Calculated properties

| formula | space group | theory | E_f [eV atom⁻¹] |
|---|---|---|---|
| tetragonal ordered AlP0.75As0.25 | I-42m | PET-OMAD-S (machine-learned potential) | -0.53 |